Computed values

r²SCAN gives Ga5N2P2As in R3m, no. 160 (remark: without LO-TO splitting) a highest optical phonon frequency at Γ of 634 cm^-1.

optPBE-vdW gives CaInSCl in R3m, no. 160 (remark: without LO-TO splitting) a highest optical phonon frequency at Γ of 254 cm^-1.

HSE06 predicts that Nb2WSi6 in C222 (remark: without LO-TO splitting) has a highest optical phonon frequency at Γ of 435 cm^-1.

PBEsol predicts that BaTe in Pm-3m, no. 221 (ε_biax = -1.5% in the (001) plane, all other strains zero) (remark: without LO-TO splitting) has a highest optical phonon frequency at Γ of 80 cm^-1.

HSE03 gives FeCo2Ga in Fm-3m (+1.6% biaxial strain in the (001) plane) (remark: without LO-TO splitting) a highest optical phonon frequency at Γ of 254 cm^-1.

PET-MAD-S 1.6 (machine-learned potential) gives CaPd2Sn in R-3m (remark: without LO-TO splitting) a highest optical phonon frequency at Γ of 209 cm^-1.

LDA predicts that K6Hg3O in C2/m, no. 12 (remark: without LO-TO splitting) has a highest optical phonon frequency at Γ of 304 cm^-1.

PBEsol gives BaRaCaSO6 in F-43m, no. 216 (remark: doubtful: two programs disagree under PBEsol; without LO-TO splitting) a highest optical phonon frequency at Γ of 704 cm^-1.

r²SCAN predicts that rhombohedral perovskite BiAlO3 (remark: without LO-TO splitting) has a highest optical phonon frequency at Γ of 743 cm^-1.

PBEsol predicts that Hg7Se6Te in R3m, no. 160 (remark: without LO-TO splitting) has a highest optical phonon frequency at Γ of 175 cm^-1.

HSE06 predicts that ZrRh2Li in P4/mmm, no. 123 (strained +1.2% in shear between [110] and [001]) (remark: without LO-TO splitting) has a highest optical phonon frequency at Γ of 451 cm^-1.

PBEsol gives NiRu in P4/mmm, no. 123 (remark: without LO-TO splitting) a highest optical phonon frequency at Γ of 242 cm^-1.

r2SCAN+D3(BJ) gives AgNCO in Cmcm, no. 63 (remark: without LO-TO splitting) a highest optical phonon frequency at Γ of 2182 cm^-1.

PBEsol gives GaAl4N2As3 in R3m (+1.5% biaxial strain in the (0001) plane) (remark: without LO-TO splitting) a highest optical phonon frequency at Γ of 689 cm^-1.

r²SCAN gives In4Ga3Sb2As5 in R3m, no. 160 (remark: without LO-TO splitting) a highest optical phonon frequency at Γ of 251 cm^-1.

PBEsol gives TlAsF6 in R-3, no. 148 (ε_biax = +3% in the (11-20) plane, all other strains zero) (remark: without LO-TO splitting) a highest optical phonon frequency at Γ of 644 cm^-1.